Simulation summary

Q: What does BEEF-vdW give for Ru₃NbO₈ (C2/m, #12) (under an applied pressure of 10 GPa)?
A: The V/N is 10.8 Å³ per atom.